DFT results

formula & system & functional & remark & minimum W-Ru distance from the solute [angstrom] & minimum W-Al distance from the solute [angstrom] & QTAIM charge of the W solute [e] & atomic volume of the W solute (Voronoi) [Å3] \\
\hline
W substituting for Ru at the coincidence interface of RuAl(110) with O-terminated α-quartz SiO2(0001) & most stable site, one solute atom per 1.26 nm², matched at 10:6 surface cells, rotated by 0°, SiO2 strained by 1.1% and -1% & r²SCAN & an idealized interface, with no sites tried inside the SiO2; the partner has distorted; may not be fully relaxed; the host has moments that may be an artifact; the interface was relaxed in a higher electronic state & 2.42 & 2.94 & 0.90 & 14.6 \\